Formula	System	Functional	Remark	ΔE_B(Zn 1s, initial state) with respect to the pristine-film Zn average [eV]	Initial-state zinc 1s core-electron binding energy minus that of the same atom without the defect [eV]
a-InGaZnO4 (low density, 5.53 g/cc)	Zn atom (bonded to 4 O; to 5 O without the defect; 3.81 Å from the defect) at an O vacancy (charge 0; the missing O was bonded to 2 In and 1 Ga; nearest metals In at 1.5 Å, In at 2.0 Å, Ga at 2.9 Å, Ga at 3.2 Å and In at 3.2 Å)	r²SCAN	not checked against measurements; a learned potential made the glass; with the core hole its sign may differ	0.32	0.38